DFT results

## Ag1 Co2 F8 Li1 (Cmmm, no. 65)
r²SCAN+U results
4d-projected electron count per Ag site in the occupied bands: 9.6
DOS-weighted average of E − E_VBM over occupied Ag 4d states: -1.69 eV
3d-projected electron count per Co site in the occupied bands: 6.7
DOS-weighted average of E − E_VBM over occupied Co 3d states: -5.40 eV
2p-projected electron count per F site in the occupied bands: 5.7
DOS-weighted average of E − E_VBM over occupied F 2p states: -4.23 eV

## Au3 Cu1 La2 (Pmm2, no. 25)
r²SCAN results
CIELAB lightness L*: 77
colour parameter a*: 9
b* (CIELAB color): 10
C*: 14

## RbNa2Cd2F7 (I4/mmm)
r²SCAN shifted to the HSE06 gap results
refractive index extrapolated to infinite wavelength: 1.45
optical dielectric constant: 2.11
index of refraction n for 589 nm light: 1.46
birefringence Δn at long wavelengths: 0.001
refractive-index anisotropy at 589 nm: 0.001
Abbe coefficient: 73

## As2 Ba1 Cu1 Ni1 (I-4m2, no. 119)
r²SCAN results
imaginary part of the dielectric constant due to interband transitions at 3 eV: 5.8
imaginary part of the dielectric constant due to interband transitions at 5 eV: 7.3

## Ir3 Pt1 Sc4 (R-3m, no. 166), 193Ir nuclear gamma resonance (NGR) spectrum
r²SCAN results
mean isomer shift δ with respect to metallic iridium: 1.33 mm/s

## Se2 Si1 (P21/c, no. 14)
r²SCAN+rVV10 results
incompressibility: 17 GPa

## Cs2YPuO6 (Fm-3m)
r²SCAN shifted to the HSE06 gap results
energy at which direct absorption first reaches 10 per micrometre: 2.97 eV
direct optical absorption coefficient α at λ = 589 nm: 0.00 per μm
photovoltaic efficiency limit of a 0.5 μm film from direct optical transitions: 5.5 %

## Al1 Fe1 K1 Mg2 O12 Si3 (P1, no. 1)
r²SCAN+U shifted to the HSE06 gap results
energy at which direct absorption first reaches 1 per micrometre: 3.07 eV
calculated E_onset − Eg: 0.09 eV
energy at which direct absorption first reaches 10 per micrometre: 3.54 eV
direct optical absorption coefficient α at λ = 589 nm: 0.00 per μm
photovoltaic efficiency limit of a 0.5 μm film from direct optical transitions: 3.5 %

## Bi1 Ru1 Te1 (P21/c, no. 14)
r²SCAN results
average Bader charge of Bi: 0.32 e
average Bader charge of Ru: -0.24 e
average Bader charge of Te: -0.08 e

## TiWO4 (Cmmm)
r²SCAN+U results
net magnetic moment μ: 0.00 μ_B/atom

## Ca4 Pt1 (Pm-3m, no. 221)
r²SCAN results
formation enthalpy: -0.47 eV atom⁻¹

## In1 Ir1 Nb1 (P-62m, no. 189)
r²SCAN results
bare conduction-electron plasma energy Ep: 3.22 eV
lowest principal unscreened plasma frequency: 2.34 eV
position of the lowest plasmon resonance: 13.38 eV
total solar absorptance of an opaque surface: 45 %
fraction of daylight transmitted by a 10-nm-thick film: 13 %
hyperbolic window width: 0.00 eV

## C14H14CoO7 (C2/c, no. 15)
r²SCAN+rVV10 results
me*: 37.00 mₑ

## Co2 La1 Sb1 Sn1 (P4/nmm, no. 129)
r²SCAN results
remark: metallic, and in good metals electrons carry most of the heat
ratio of bulk to shear moduli (K/G): 2.36
compressional wave velocity: 4.41 km/s
transverse sound velocity: 2.30 km/s
Debye velocity: 2.57 km/s
Debye temperature: 282 K
κ_min: 0.68 W/m-K

## B1 Pt3 Sr1 Zn1 (P6/mmm, no. 191)
r²SCAN results
bare conduction-electron plasma energy Ep: 4.78 eV
lowest principal unscreened plasma frequency: 3.92 eV
position of the lowest plasmon resonance: 13.04 eV
negative of the ratio of the real to the imaginary part of the permittivity at 633 nm: 0.43
total solar absorptance of an opaque surface: 40 %
fraction of daylight transmitted by a 10-nm-thick film: 29 %

## Cu1 Rh1 Ru1 Ta1 (F-43m, no. 216)
r²SCAN results
3d-projected electron count per Cu site in the occupied bands: 9.7
centroid of the occupied Cu 3d PDOS (EF = 0): -2.34 eV